DFT results

| crystal | space group | system | theory | remark | result | experiment |
|---|---|---|---|---|---|---|
| Sr3PbO5 | P-43m | - | r2SCAN meta-GGA | - | formation energy -2.27 eV/atom | - |
| MgNiZn11 | P-1 | Co-on-Zn substitution (next to 10 Zn), sublattice concentration 1/22 | r2SCAN meta-GGA | - | density of states within about 0.4 eV of the Fermi level 0.293 states/eV per atom | - |
| SrPdAuGa2 | Cmme | neutral Au-on-Ga antisite (4-fold site), 30-atom simulation cell | OFR2 | - | density of states within about 0.4 eV of the Fermi level 0.484 states/eV per atom | - |
| Mg4CdZnO6 | C2/m | neutral Zn-on-Mg antisite (site 1 of 2), 24-atom simulation cell | HSE06 hybrid DFT | - | calculated widest gap near the Fermi level 3.700 eV; calculated gap between filled and empty levels 3.700 eV | - |
| Mn4GaAl5 | C2/m | (100) surface, d_slab = 11.8 Å | r2SCAN+rVV10 | - | work function 4.63 eV | - |
| SiC | Amm2 | (010) surface, d_slab = 6.3 Å | GGA-PBEsol | - | calculated band gap 0.00 eV | bulk SiC (α, P63mc): band gap = 2.99 eV (300 K, indirect) |
| Ru5Rh | R32 | - | r2SCAN meta-GGA | - | lattice constant a 4.683 Å; lattice constant c 12.81 Å | - |
| Hg7SeTe6 | Cm | neutral Te vacancy (site 1 of 6), 42-atom cell | HISS | - | calculated gap between filled and empty levels 0.183 eV | - |
| MgRhNiIn | F-43m | (110) surface, 4.4 Å film | HSE06 hybrid DFT | - | work function 3.89 eV | - |
| B20 NiSi | P213 | Sn substituting for Si, 1 in 16 | SG4 | - | density of states within about 0.4 eV of the Fermi level 0.371 states/eV per atom | - |
| BaSr8As6 | R-3 | neutral Ba-on-Sr antisite (12-fold site), 30-atom cell | HSE06 hybrid DFT | - | calculated widest gap near the Fermi level 1.064 eV; calculated gap between filled and empty levels 1.064 eV | - |
| Bi2Sb2S3Se3 | - | Si-on-Sb substitution (6-fold site) in a sheet, sublattice concentration 1/12 | r2SCAN meta-GGA | doubtful: it includes the strain energy of another functional's geometry | substitution energy -0.26 eV | - |
| B3P2Sb | P3m1 | - | r2SCAN meta-GGA | - | lattice constant a 3.386 Å; lattice constant c 16.62 Å | - |
| NbRuP | Pnma | (010) surface, d_slab = 5.6 Å | GGA-PBEsol | - | work function 4.48 eV | - |
| SrCuO2 | Cmcm | (100) surface, d_slab = 8.9 Å | r2SCAN meta-GGA | - | density of states within about 0.2 eV of the Fermi level 0.264 states/eV per atom | - |
| KLiRhF6 | P312 | (11-20) surface, d_slab = 10.5 Å | r2SCAN meta-GGA | - | largest spin moment on one atom 0.627 μB | - |